Simulation summary

hafnium(IV) oxide (space group Pca2_1, no. 29), La substitutional on Hf neighboring a vacancy on the O sublattice, most favourable atomic arrangement for each defect charge
functional: HSE06
remark: the supercell may bias an open shell's anisotropy; not checked against measurements
lowest eigenvalue of the elastic dipole tensor in charge state 0 (positive for lattice expansion): 9.7 eV
middle principal value of the elastic dipole tensor P_ij at q = 0 (positive = expands the crystal): 12.5 eV
highest principal component of the elastic dipole tensor, P_max (charge state 0, positive for expansion of the host): 14.3 eV